- ordered W$_{0.25}$Mo$_{0.75}$ (Cmme), (110) face, 7.8 Å film: DFT (PBE) vacuum work function 4.25 eV
- L12 CuNi$_3$: MACE-MPA-0 (machine-learned potential) volume 11.2 Å^3/atom
- ordered Zr$_{0.4}$Ti$_{0.6}$N (R$\bar{3}$m), Sn$_\text{Ti}$ center (site 1 of 2), 1 in 12: DFT (r2SCAN) DOS within ~0.4 eV of E$_F$ 0.400 states/eV per atom
- CuNiTi (I4mm), (110) face, 11.1 Å film: DFT (PBE) ⟨d$_{NN}$⟩ 2.488 Å, film thickness t from the outermost nuclear positions 8.910 Å, minimum nearest-neighbour distance 2.395 Å
- TiSnSi2O8 (P3m1): DFT (PBEsol) effective mass of electrons 1.01 m_0
- ordered Ga$_{0.2}$Al$_{0.8}$As$_{0.6}$Sb$_{0.4}$ (Cm), Sn$_\text{Sb}$ center (site 1 of 2), 1 in 6: PBEsol+D3(BJ) (remark: doubtful: it includes the strain energy of another functional's geometry) substitutional energy 1.00 eV
- CGeSi$_2$ (P3m1), H$_\text{i}^{0}$ center, 32-atom cell: DFT (PBEsol) DOS within ~0.4 eV of E$_F$ 0.175 states/eV per atom
- Cu$_3$MgS$_2$Se$_2$ (P3m1), Ga$_\text{Mg}$ center, 1 in 4: DFT (r2SCAN) a 3.795 Å, c-axis length 12.71 Å, average distance from the impurity site to the 4 nearest atoms 2.294 Å, atomic volume change ΔΩ/Ω$_0$ -0.749 %
- ordered Cd$_{0.5}$Hg$_{0.5}$Se$_{0.5}$Te$_{0.5}$ (P3m1): Stillinger-Weber (force field) bulk modulus B$_0$ 47 GPa
- Ba$_2$MoO$_8$RuSr$_2$ (Amm2): DFT (PBEsol) (remark: doubtful: it includes the strain energy of another functional's geometry) BaSrRuO$_4$–BaSrMoO$_4$ mixing energy (I4mm endmembers as reference) -65.18 meV per atom
- Al$_2$C$_3$Zr$_5$ (C2/m): DFT (PBE) DOS within ~0.4 eV of E$_F$ 0.349 states/eV per atom
- Hg$_3$Mg$_3$S$_5$Se (P31m): MACE-MPA-0 (machine-learned potential) formation energy per atom -0.77 eV atom⁻¹